Computed values

K6PbGeSe6 (space group Cm, no. 8); HSE06 (remark: doubtful: it includes the strain energy of another functional's geometry); alloy formation enthalpy from the C2/m parent compounds K3GeSe3 and K3PbSe3 -2.413 meV atom⁻¹